Computed values

crystal	symmetry	theory	atomic volume [Å^3/atom]
triazidoheptazine	P63/m	hybrid DFT (HSE06)	14.9